Calculated properties

r2SCAN meta-GGA gives monoclinic Cu2ZnSiSSe3 (Cm) a volume per atom of 20 Å3/atom.